Calculations on Fe substituting for Ga in hexagonal GaTe (P63/mmc) (1 in 16) with rVV10 yield a lattice parameter a of 4.171 Å, a c-axis lattice parameter of 16.71 Å, a mean dopant-site bond length (CN = 4) of 2.552 Å and a change in average atomic volume of -0.646 %.